First-principles data

Formula  System  Functional  Remark  Lattice thermal conductivity at 300 K (1e17 defects/cm³) [W/(m K)]  Lattice thermal conductivity at 300 K (1e18 defects/cm³) [W/(m K)]  Lattice thermal conductivity at 300 K (1e19 defects/cm³) [W/(m K)]  Lattice thermal conductivity at 300 K (1e20 defects/cm³) [W/(m K)]
β-silicon carbide  iron replacing carbon, charge state +1, 1 unpaired electron, off-center Fe, resembling a vacancy-interstitial pair, phonon-carrier scattering neglected  r2SCAN + T-matrix and Boltzmann transport  this method missed its lab check on dopants that give free carriers; the defect's scattering is probably a little low; leaves out scattering by the defect's spin or reorientation; may not be converged in the phonon mesh  501  472  353  176